Calculated properties

MPB, on r²SCAN with the gap of HSE06 gives BiScTe₃ (R3m) a short-wavelength limit of anomalous group-velocity dispersion in a waveguide of 945 nm.

MPB, on r²SCAN with the gap of HSE06 predicts that AgGaS₅Zn₃ (C222₁) has a short-wavelength limit of anomalous group-velocity dispersion in a waveguide of 731 nm.

MPB, on r²SCAN with the gap of HSE06 predicts that Al₂BaO₈Ti₂ (P-3) has a short-wavelength limit of anomalous group-velocity dispersion in a waveguide of 713 nm.

MPB, on r²SCAN with the gap of HSE06 gives La₇Nb₃O₃₀W₄ (P-1) a short-wavelength limit of anomalous group-velocity dispersion in a waveguide of 586 nm.